Crystal, Symmetry, System, Functional, Result
Bi3SbSe3Te3, Cm, "+3% biaxial strain in the (001) plane, other dimensions held", PBEsol, E_strained − E_unstrained 10.97 meV atom⁻¹; ⟨σ_∥⟩ (tension positive) 1.772 GPa
HfNbO4, P-4m2, -, MACE-MPA-0 (machine-learned potential), atomic volume 11.1 A^3/atom